- wurtzite ZnO (space group No. 186), Si–vacancy complex (Si(Zn)–V(Zn)), charge +1, spin 1/2, about C1 symmetry, nucleus: Zn with 4 O at 1.94 to 2.00 Å, 2.0 Å from the atom with the most spin, the higher in isotropic coupling's size of 2 such: HSE06 (remark: the isotropic part lacks core polarization) isotropic hyperfine coupling constant of ⁶⁷Zn -19.2 MHz, ⁶⁷Zn anisotropic hyperfine constant b (A∥ = a + 2b) -1.83 MHz
- monoclinic InGaZnO4 (space group No. 10), antisite Zn on the Ga sublattice (Zn(Ga)), Ga and Zn ordered in rows, charge 0, spin 1/2, about Cs symmetry, nucleus: Zn with 4 O at 1.94 to 1.98 Å, part of the defect, 2.52 Å from the atom with the most spin: PBEsol on HSE06 geometries (remark: the isotropic part lacks core polarization) isotropic hyperfine coupling constant of ⁶⁷Zn -12.5 MHz, ⁶⁷Zn anisotropic hyperfine constant b (A∥ = a + 2b) 4.52 MHz